Calculated properties

formula; symmetry; system; theory; remark; near-Fermi-level density of states (DOS, window half-width ≈ 0.4 eV) [states/eV per atom]
WRu₃O₈; P2/m; biaxially strained by +3% in the (001) plane; PBEsol; doubtful: the average over energy may be far from the value at the Fermi level itself, and can even change the other way; 0.615